{"formula": "interstitial Ag in amorphous La2Si2O7", "case": "charge +1, mean over cells", "xc": "DD-PBE0 on r2SCAN geometries", "remark": "not checked against measurements; a learned potential made the glass", "barrier to migrate 10 Å from its lowest site [eV]": 1.76}
{"formula": "amorphous In-Ga-Zn oxide (In:Ga:Zn = 4:1:1)", "case": "O atom (bonded to 3 In and 1 Ga at 1.89 to 2.34 Å), defect-free, quenched sample 6", "xc": "LAK on r2SCAN geometries", "remark": "such values missed their lab check; a learned potential made the glass", "quadrupole coupling C_Q of ¹⁷O [MHz]": -2.23}
{"formula": "wurtzite AlN with In on 8.33% of the cation sites and Lu on 8.33% of the cation sites", "case": "stress-free, one quasi-random Al40In4Lu4N48 cell, lowest unconstrained path found for polarization reversal in 48 formula units", "xc": "HSE06 on r2SCAN+rVV10 geometries", "calculated band gap (at the transition state) [eV]": 4.08}
{"formula": "reaction Zr(CH3CH(CH2)CH3)Cp2Cl* + H* → ZrCp2Cl* + CH3CH(CH3)CH3* on Al-terminated D023-ZrAl3(110)", "xc": "r2SCAN+rVV10//rev-vdW-DF2", "remark": "this method puts whole depositions too far uphill", "reaction energy (each species adsorbed separately) [eV]": -0.87}
{"formula": "SiC", "sg": "P63mc", "case": "Ga on Si's site at the C core of the basal 90° Shockley partial, 4H polytype, Burgers vector 1/3⟨1-100⟩, line along ⟨11-20⟩, glide plane (0001), core structure: glide set, with the single-period reconstruction, one defect per 12.3 Å of line", "xc": "HSE06 on r2SCAN geometries", "remark": "not checked against measurements", "most stable charge state (at the core, Fermi level at mid-gap) [e]": -1, "most stable charge state (in the bulk, Fermi level at mid-gap) [e]": -1, "transition level above the bulk valence band (0/-1, at the core) [eV]": 0.75, "transition level above the bulk valence band (0/-1, in the bulk) [eV]": 0.17}
{"formula": "AlF3 adsorbed on the Al-terminated Ni2Al3(10-11) surface", "xc": "detailed balance with unit sticking on rev-vdW-DF2", "remark": "this method missed its lab check on binding energies", "log10 of the desorption rate constant in s⁻¹ (200 °C)": -10.1, "log10 of the desorption rate constant in s⁻¹ (300 °C)": -5.5, "log10 of the desorption rate constant in s⁻¹ (400 °C)": -2.2}
{"formula": "α-In2Se3-like monolayer In2Te3", "case": "relaxed from a polar start, fourfold metal below and sixfold above", "xc": "PBEsol", "remark": "not checked against measurements", "calculated band gap [eV]": 0.68}
{"formula": "a-In–Ga–Zn–O with cation ratio In:Ga:Zn = 2:1:2", "case": "Zn atom (bonded to 5 O; 3.39 Å from the defect) at an O vacancy holding one H (charge -1; as H on metal; the missing O was bonded to 1 In, 1 Ga and 1 Zn; nearest metals Ga at 1.5 Å, Zn at 1.9 Å, In at 2.0 Å, Zn at 3.4 Å and Zn at 3.7 Å)", "xc": "LAK on r2SCAN geometries", "remark": "such values missed their lab check; a learned potential made the glass; it may ionize in a larger cell; metals trap two of the electrons, and in HSE06 such forms are almost never as stable as charge +1; the sign means little, as η is near 1", "quadrupole coupling C_Q of ⁶⁷Zn [MHz]": -15.7}